Task: estimate the HISS result for the (11-20) surface of In3GaPAs3 in P3m1 (8.4 Å film).
Answer: E_vac − E_VBM 5.8 eV

Q: What does hybrid DFT (HSE06) give for Cu6Zn5Al in C2/m?
A: The density of electronic states g(E) within roughly 0.4 eV on either side of the Fermi level is 0.192 states/eV per atom.

Q: What does DFT (r2SCAN) give for CaAg2Zn2 in I4/mmm?
A: The density of electronic states g(E) within roughly 0.2 eV on either side of the Fermi level is 0.412 states/eV per atom.

Task: estimate the DFT-PBEsol result for La incorporated on the Ta sublattice in anti-CdI2-type Ta2C (substituted fraction x = 1/18).
Answer: density of electronic states g(E) within roughly 0.4 eV on either side of the Fermi level 0.438 states/eV per atom

Task: estimate the DFT-PBEsol result for Fe5Pt2Pd2Ni in P4mm.
Answer: incompressibility 214 GPa

Q: What does hybrid DFT (HSE06) give for CaYS2 in C2/m?
A: The Debye temperature Θ_D from the average sound velocity is 446.1 K.

Task: estimate the DFT-PBEsol result for B incorporated on the C sublattice in Ti2C in Fd-3m (25% B doping).
Answer: unit-cell edge length a 8.609 Å, average of the 6 shortest interatomic distances from the doping site 2.147 Å and ΔV_atom/V_atom 2.117 %

Task: estimate the HISS result for O incorporated on the F sublattice in SrMoF6 in Fm-3m (substituted fraction x = 1/24).
Answer: total spin moment m_s of the cell 7 Bohr magnetons and maximum atom-resolved spin moment 1.312 Bohr magnetons

Task: estimate the DFT-PBEsol result for Hf4Zr2GaBi2 in Amm2.
Answer: incompressibility 116 GPa

Q: What does DFT-PBEsol give for Ga incorporated on the Hg sublattice (site 3 of 3) in Hg3Zn5S6Se2 in P3m1 (substituted fraction x = 1/9)?
A: The theoretical highest occupied to lowest unoccupied eigenvalue gap is 0.000 eV.

Q: What does hybrid DFT (HSE06) give for the (100) facet of Cs2AuMnBr6 in I4/mmm (7.7 Å thick film)?
A: The average nearest-neighbor distance ⟨d_NN⟩ is 2.689 Å, the film thickness (nucleus to nucleus) is 7.400 Å and the closest atom–atom distance is 2.409 Å.

Task: estimate the r2SCAN+rVV10 result for the (100) facet of Rb2NiCl5 in I4mm (17.6 Å thick film).
Answer: maximum atom-resolved spin moment 0.867 Bohr magnetons

Task: estimate the MS-B86bl result for a neutral Al-on-In antisite defect (site 1 of 3) in In3Ga3Al2As8 in R3m (vs. pure elements, 64 atoms/cell) (remark: doubtful: it includes the strain energy of another functional's geometry).
Answer: formation energy E_f -0.8 eV

Q: What does DFT (r2SCAN) give for the (110) facet of MgZnSi2O6 in C2/c (12.9 Å thick film)?
A: The surface formation energy is 1.0 J/m².

Task: estimate the DFT-PBEsol result for CuBC4N4 in P-43m.
Answer: theoretical largest gap near E_F 3.313 eV and theoretical highest occupied to lowest unoccupied eigenvalue gap 3.313 eV

Task: estimate the PET-OMat-S (machine-learned potential) result for a neutral S vacancy (site 2 of 3) in MoVS3Se in Pmm2 (24-atom cell, from the pure elements) (remark: doubtful: it includes the strain energy of another functional's geometry).
Answer: formation energy E_f 2.3 eV

Q: What does DFT (r2SCAN) give for a neutral Sc vacancy (site 2 of 2) in Y2Sc4InN7 in R-3m (supercell size: 42 atoms)?
A: The mean outward displacement of first-shell atoms from the defect site is 0.178 Å and the displacement d_max of the most displaced host atom is 0.183 Å.

Task: estimate the DFT-PBEsol result for the (001) surface of Rb2SrSnTe4 in I-42m (19.9 Å film).
Answer: surface formation energy 0.5 J/m²

Task: estimate the DFT (LDA) result for the (100) surface of LaSe2 in Immm (4.3 Å film) (remark: doubtful: it includes the strain energy of another functional's geometry).
Answer: surface formation energy 0.6 J/m²

Q: What does hybrid DFT (HSE06) give for the (010) facet of KZrSe2F in P21/m (7.7 Å thick film)?
A: The theoretical lowest direct band-gap energy E_dir is 2.953 eV.

Task: estimate the optPBE-vdW result for the (11-20) facet of Pd2Ga2Al in P-3m1 (8.4 Å thick film) (remark: doubtful).
Answer: density of electronic states g(E) within roughly 0.2 eV on either side of the Fermi level 0.422 states/eV per atom

Task: estimate the DFT-PBEsol result for Sn incorporated on the Al sublattice (site 1 of 2) in Ba2Al3 in P-1 (substituted fraction x = 1/18).
Answer: substitutional energy -0.7 eV

Q: What does DFT (LDA) give for the (100) surface of Pt7AlGe2 in I4/mmm (6.0 Å film)?
A: The E_vac − E_F is 5.2 eV.

Q: What does AM05 give for antiperovskite MgCo3C in Pm-3m?
A: The density of electronic states g(E) within roughly 0.4 eV on either side of the Fermi level is 0.958 states/eV per atom, the spin polarisation in the vicinity of the Fermi level is -30.21 % and the maximum atom-resolved spin moment is 0.381 Bohr magnetons.